First-principles data

Crystal & Space group & System & Functional & Result \\
\hline
KSbSe2 & R-3m & - & GGA-PBEsol & electron band mass 0.17 m_0 \\
RhLiAg$_{2}$H$_{6}$ & Fm$\bar{3}$m, No. 225 & - & r²SCAN+D3(BJ)-ATM & enthalpy of formation -0.04 eV/atom \\
Al$_{2}$STe$_{2}$ & Imm2, No. 44 & lattice parameters set to Ga$_{2}$STe$_{2}$ values & PBEsol+SOC & computed lowest direct bandgap 2.307 eV \\
Be2Sn2P3Sb & C2 & - & r²SCAN & computed VBM–CBM gap 0.59 eV \\
GaCu$_{2}$Rh & P4/mmm, No. 123 & uniaxial [110] strain of +3%, laterally clamped & r²SCAN+SOC & density of states within about 0.2 eV of the Fermi energy 0.228 states/eV per atom; avg. Fermi velocity v$_{F}$ 6.622 10⁵ m/s; strain-induced change in total energy 10.45 meV/atom; longitudinal stress in uniaxial tension (+) or compression (−) 8.417 GPa \\
Ti$_{2}$Ge$_{5}$C$_{7}$ & R3m, No. 160 & - & GFN1-xTB (tight binding) & V/N 12.2 Å^3/atom \\
VS2 & R-3m & -0.8% biaxial strain in the (0001) plane & PBEsol+SOC & density of states within about 0.2 eV of the Fermi energy 0.715 states/eV per atom; maximum local spin moment 0.001 μ_B \\
Ni$_{2}$Mo & Fd$\bar{3}$m, No. 227 & - & GGA-PBEsol & lowest Γ-point phonon frequency excluding acoustic modes (imaginary reported as negative) 110.1 1/cm \\